DFT results

Task: estimate the r²SCAN+rVV10 on rev-vdW-DF2 geometries result for an ordered monolayer of the amine C4H11N (R-NH2 → RNH2*, R = butyl) on bare Al(111) (remark: this kind of calculation missed its lab check).
Answer: most stable coverage by energy per molecule (among 3.63, 4.15 and 4.84) 3.63 molecules/nm²

Q: What does r2SCAN meta-GGA give for an O atom (bonded to 2 In and 1 Ga; 3.26 Å from the defect) (the higher in coupling of 2 such) at two interstitial H from a split H2 (charge 0; as one H on metal and a hydroxyl; the metals nearest to either H are In at 1.9 Å, In at 2.4 Å, Ga at 2.4 Å, In at 2.5 Å and In at 2.9 Å) in amorphous In-Ga oxide (In:Ga = 3:1) (remark: such values missed their lab check; a learned potential made the glass)?
A: The ¹⁷O NMR quadrupolar coupling parameter C_Q is 5.48 MHz and the electric-field-gradient (EFG) asymmetry η is 0.30.